quartz-type germania, O vacancy, net spin moment: 1 μB for charge +1, 0 μB for charge 0, metastable defect configuration for charge +1 by DD-r2SCAN (remark: one charge is never the lowest (negative U); such values missed their lab check) -> Franck–Condon shift dFC in charge state +1, from the geometry of charge state 0 1.43 eV, mean number of phonons emitted (Huang–Rhys factor) on relaxing in charge state +1 from the charge 0 geometry 62, accepting-mode phonon energy ħΩ for charge state +1, along the +1/0 configuration coordinate 19 meV, Franck–Condon shift dFC in charge state 0, from the geometry of charge state +1 2.11 eV, mean number of phonons emitted (Huang–Rhys factor) on relaxing in charge state 0 from the charge +1 geometry 59, accepting-mode phonon energy ħΩ for charge state 0, along the +1/0 configuration coordinate 32 meV
beta-Ga2O3 in C2/m, Mg on Ga's site next to a vacancy of Ga, on the Ga site with 4 O neighbours at a mean 1.84 Å and the Ga site with 4 O neighbours at a mean 1.84 Å, net spin 1 μB at charge +1 and 2 μB at charge 0, in a metastable form at charge 0 by HISS (remark: the same atoms are lower as another defect; one charge is never the lowest (negative U); the pair isn't bound at some charges; such values missed their lab check) -> Franck–Condon shift dFC in charge state +1, from the geometry of charge state 0 2.58 eV
alpha-quartz silica, F at an interstitial site complexed with a Hf-for-Si substitution, net spin moment: 0 μB for charge +1, 1 μB for charge 0, metastable defect configuration for charge 0 by DD-r2SCAN (remark: it has rearranged away from the named sites; the same atoms are lower as another defect; a lower electronic state was found; such values missed their lab check) -> Franck–Condon shift dFC in charge state +1, from the geometry of charge state 0 3.49 eV, Franck–Condon shift dFC in charge state 0, from the geometry of charge state +1 7.72 eV
zinc-blende Ge₀.₅Si₀.₅, Pt-for-Ge substitution by r2SCAN with HSE06 band edges (remark: unreliable, as a larger cell changes the relaxation energy greatly) -> dFC (hole capture, initial charge state -1) 0.13 eV